rSCAN run on TaBGe2 (space group P3m1) finished: formation energy from the elements = 0.3 eV/atom
DFT (r2SCAN) run on Hf1 Se6 Ti1 Zr1 (space group P3m1) (remark: doubtful: it includes the strain energy of another functional's geometry) finished: formation energy from the elements = -1.4 eV/atom
DFT-PBE run on Pd3Rh3SbBi5 (space group Cm) finished: formation energy from the elements = -0.3 eV/atom
DFT-PBE run on Au3 Ni6 Sr2 (space group R-3c) finished: formation energy from the elements = 0.0 eV/atom
MACE-MPA-0+D3(BJ) (machine-learned potential) run on Br2 I2 In1 Li1 (space group P2/m) finished: formation energy from the elements = -1.2 eV/atom
DFT-PBEsol run on RuCoNi2 (space group C2/m) (remark: doubtful: it includes the strain energy of another functional's geometry) finished: formation energy from the elements = 0.1 eV/atom
MACE-MPA-0+D3(BJ) (machine-learned potential) run on Al1 As6 B5 (space group Amm2) (remark: doubtful: it relaxed to a cell whose proportions differ from the given one's by over 8%) finished: formation energy from the elements = 0.5 eV/atom
DFT (r2SCAN) run on Al2 O6 Ti1 Y1 (space group P4/mmm) (remark: doubtful: it includes the strain energy of another functional's geometry) finished: formation energy from the elements = -3.1 eV/atom